Q: What does PBEsol with a finer k-mesh on r²SCAN+rVV10 geometries give for a shorted capacitor of polar (Pca21) ZrO2 (001) between Ru(0001) electrodes (8 cation planes thick, hcp Ru strained to fit the film, abrupt single-domain model, polarization counted from cubic fluorite, polarized from bottom to top, with one O moved from the film's outermost layer into the electrode at the bottom interface, one per 80 Å², neutral cell) (remark: the same calculation in r2SCAN+rVV10 missed its lab check; the electrode is strained by up to 5.5%)?
A: The energy with that O displaced into the electrode, relative to leaving it in place is 3.78 eV.

Task: estimate the r²SCAN+rVV10 result for a shorted capacitor of polar (Pca21) Hf0.5Zr0.5O2 (001) between Nb-ended NbN(111) electrodes (8 cation planes thick, ordered alloy, rock-salt NbN strained to fit the film, abrupt single-domain model, polarization counted from cubic fluorite, polarized from bottom to top, with one O moved from the film's outermost layer into the electrode at the bottom interface, one per 79 Å², neutral cell) (remark: this method missed its lab check; an electrode reconstructed; the defect may be spread over several sites).
Answer: energy with that O displaced into the electrode, relative to leaving it in place 0.60 eV

Q: What does PBEsol on r²SCAN+rVV10 geometries give for a shorted capacitor of polar (Pca21) HfO2 (001) between Ru(0001) electrodes (8 cation planes thick, hcp Ru strained to fit the film, abrupt single-domain model, polarization counted from cubic fluorite, polarized from bottom to top, with one O moved from the film's outermost layer into the electrode at the bottom interface, one per 79 Å², neutral cell) (remark: the same calculation in r2SCAN+rVV10 missed its lab check; the electrode is strained by up to 6.4%; the moved atom left the layer that it was put in)?
A: The energy with that O displaced into the electrode, relative to leaving it in place is 3.42 eV.